Computed values

[r2SCAN] CoFe2Se4 in P21/m: mass density = 4.83 g/cm^3, cohesive energy per atom = 3.75 eV atom⁻¹, DOS(EF) = 0.296 per eV per atom
[PBE] B2Ir3U in P6/mmm: mass density = 17.06 g/cm^3, energy relative to the most stable decomposition products = -17 meV atom⁻¹, cohesive energy per atom = 7.30 eV atom⁻¹, DOS(EF) = 1.07 per eV per atom
[PBE] Ag4GeS4 in I-4: mass density = 5.53 g/cm^3, energy relative to the most stable decomposition products = 15 meV atom⁻¹, cohesive energy per atom = 3.06 eV atom⁻¹
[r2SCAN] BaH6La2 in I4/mmm: mass density = 4.66 g/cm^3, energy relative to the most stable decomposition products = 40 meV atom⁻¹, cohesive energy per atom = 3.32 eV atom⁻¹, DOS(EF) = 0.32 per eV per atom
[r2SCAN] YMn3O6 in Pban: mass density = 5.09 g/cm^3, energy relative to the most stable decomposition products = 73 meV atom⁻¹, cohesive energy per atom = 5.59 eV atom⁻¹
[r²SCAN+U+rVV10] AsCl5Mn4 in Imma: mass density = 2.37 g/cm^3, energy relative to the most stable decomposition products = 97 meV atom⁻¹
[r²SCAN+U] O5VYb3 in P4/ncc: mass density = 8.70 g/cm^3, energy relative to the most stable decomposition products = 132 meV atom⁻¹, DOS(EF) = 1.32 per eV per atom
[r2SCAN] Li5SeS2 in C2/m: mass density = 2.18 g/cm^3, energy relative to the most stable decomposition products = 59 meV atom⁻¹, cohesive energy per atom = 3.38 eV atom⁻¹